Calculated properties

At the MVS level, MnGe (manganese monogermanide) (space group P6/mmm) (spin-restricted) shows a DOS within ~0.4 eV of EF of 1.457 states/eV per atom.